First-principles data

According to r²SCAN+rVV10, Hg7In32IrSe24 (space group P1) has a magnetic moment of 0.00 μ_B/atom.

At the r²SCAN level, ZrTaSb (space group I4/mmm) shows a magnetic moment of 0.00 μ_B/atom.

According to r²SCAN, epsilon-nickel nitride has a magnetic moment of 0.00 μ_B/atom.

According to r²SCAN+rVV10, Ruddlesden-Popper Ba2SnO4 (space group I4/mmm) has a magnetic moment of 0.00 μ_B/atom.

At the HSE level, strontium hafnate (space group R-3) shows a magnetic moment of 0.00 μ_B/atom.

At the r²SCAN level, K2Cd3GeP4 (space group P-3m1) shows a magnetic moment of 0.00 μ_B/atom.

According to r²SCAN, V6IrSi (space group F4132) has a magnetic moment of 0.00 μ_B/atom.

According to GGA-PBEsol, molybdenum mononitride (space group P63/mmc) has a magnetic moment of 0.00 μ_B/atom.

According to r²SCAN, Ti3Co4Zn (space group R-3m) has a magnetic moment of 0.25 μ_B/atom.

At the r²SCAN level, Ca2Rh2As (space group C2/c) shows a magnetic moment of 0.00 μ_B/atom.

According to r²SCAN+rVV10, Li3ScI6 (space group C2) has a magnetic moment of 0.00 μ_B/atom.

According to r²SCAN, Hf2In4Ga (space group P4/mbm) has a magnetic moment of 0.00 μ_B/atom.

According to r²SCAN+rVV10, RbCOF3 (space group P21/c) has a magnetic moment of 0.00 μ_B/atom.

At the r²SCAN level, strontium metaniobate (space group Pbam) shows a magnetic moment of 0.00 μ_B/atom.

At the GGA-PBEsol level, Pt3Bi4Te2 (space group P31m) shows a magnetic moment of 0.00 μ_B/atom.

According to HSEsol, Ca5Pb2VBr16 (space group Cm) (remark: the magnetic order is undecided) has a magnetic moment of 0.12 μ_B/atom.

According to rev-vdW-DF2, AgCuSe4 (space group P212121) has a magnetic moment of 0.00 μ_B/atom.

At the r²SCANh level, cobalt antimony sulfide (space group P213) shows a magnetic moment of 0.00 μ_B/atom.

According to HSE, ordered Cd0.75Zn0.25S (space group Pmn21) has a magnetic moment of 0.00 μ_B/atom.

At the r²SCAN level, Ca12MnV7O32 (space group P1) (remark: the magnetic order is undecided) shows a magnetic moment of 0.04 μ_B/atom.

At the HSE06+D3 level, MgGa2SiN4 (space group Pmn21) shows a magnetic moment of 0.00 μ_B/atom.

At the r²SCAN level, Ni12Pt2Si7 (space group P-6) shows a magnetic moment of 0.00 μ_B/atom.

At the HSE06+D3 level, SiAs4Se8 (space group C2) shows a magnetic moment of 0.00 μ_B/atom.

At the r²SCAN level, lithium cadmium vanadate (space group Cmcm) shows a magnetic moment of 0.00 μ_B/atom.